HSE06 run on Y(CN₂)F (P2₁/m), native Y interstitial (Yᵢ) finished: transition level (3+/+) above E_v = 2.49 eV, transition level (3+/+) below E_c = 2.07 eV, donor level (+/0) above E_v = 3.56 eV, donor level (+/0) below E_c = 0.99 eV
HSE06 run on La₂ScAlO₆ (P2₁/c), N-for-O substitution (N_O), Wyckoff 4e, x = 0.33, y = 0.23, z = 0.04 (remark: further charges may be stable) finished: triple donor level (3+/2+) above E_v = 1.38 eV, triple donor level (3+/2+) below E_c = 4.52 eV, transition level (2+/0) above E_v = 1.52 eV, transition level (2+/0) below E_c = 4.39 eV, acceptor level (0/−) above E_v = 2.04 eV, acceptor level (0/−) below E_c = 3.86 eV